Computed values

Task: estimate the r²SCAN result for ScTiN₂ in R3̄m, #166 (no spin).
Answer: formation energy -2.06 eV/atom

Q: What does HSE06 give for LiCu3ZnSi2S7 in Cc?
A: The formation energy is -0.78 eV/atom.